DFT results

1. PtTl₂ (Fm3̄m): r²SCAN shear modulus G 19 GPa, tensile modulus 51 GPa
2. Ba₅Nb₃O₁₁ (P4/mmm): r²SCAN shear modulus G 68 GPa, tensile modulus 174 GPa
3. TlBaLaSi3O9 (P-1): r²SCAN shear modulus G 26 GPa, tensile modulus 69 GPa
4. Mn6Sc2S9 (P-31m): r²SCAN shear modulus G 44 GPa, tensile modulus 109 GPa
5. Ba₄O₄Sr (I4/m): r²SCAN shear modulus G 28 GPa, tensile modulus 70 GPa
6. BiCaSe₃Y₃ (Pm3̄m): r2SCAN+rVV10 shear modulus G 43 GPa, tensile modulus 107 GPa
7. As₁₂Fe₃RhY (R3̄): r²SCAN shear modulus G 96 GPa, tensile modulus 232 GPa
8. AsCu₄IrPt₃ (Amm2): r²SCAN shear modulus G 53 GPa, tensile modulus 146 GPa
9. As₂Cd₅GeS₄ (P4̄m2): r²SCAN shear modulus G 20 GPa, tensile modulus 54 GPa
10. AsMn₂Te (P6̄m2): r²SCAN shear modulus G 23 GPa, tensile modulus 61 GPa
11. iron(IV) fluoride (R3̄c): r2SCAN+U shear modulus G 19 GPa, tensile modulus 46 GPa
12. Li3BO (R-3m): r²SCAN shear modulus G 86 GPa, tensile modulus 194 GPa
13. AlMnSi (P4/nmm): r²SCAN shear modulus G 158 GPa, tensile modulus 369 GPa
14. Co₄Fe₂MnNb (I4/mmm): r²SCAN shear modulus G 107 GPa, tensile modulus 269 GPa
15. As₄Si₁₁ (F4̄3m): r²SCAN shear modulus G 57 GPa, tensile modulus 137 GPa
16. Sr8Be2GeSi5B4O28 (P1): r²SCAN shear modulus G 62 GPa, tensile modulus 157 GPa
17. Ge₂ScTh (Pmmn): r²SCAN shear modulus G 31 GPa, tensile modulus 83 GPa
18. IrK₂O₆Ta (Fm3̄m): r²SCAN shear modulus G 124 GPa, tensile modulus 309 GPa
19. ordered Cd₀.₅Zn₀.₅MoN₂ (P3̄m1): r²SCAN shear modulus G 101 GPa, tensile modulus 267 GPa
20. MgSc₃Y₄ (P6̄m2): PBEsol shear modulus G 17 GPa, tensile modulus 46 GPa
21. CaMn₂N₂ (P3̄m1): r²SCAN shear modulus G 73 GPa, tensile modulus 181 GPa
22. LiZn₃ (P6₃/mmc): r²SCAN shear modulus G 47 GPa, tensile modulus 114 GPa
23. C₃Na₂O₆ (C2/c): PBEsol shear modulus G 6 GPa, tensile modulus 16 GPa
24. MgCuGe (F-43m): PBEsol shear modulus G 36 GPa, tensile modulus 94 GPa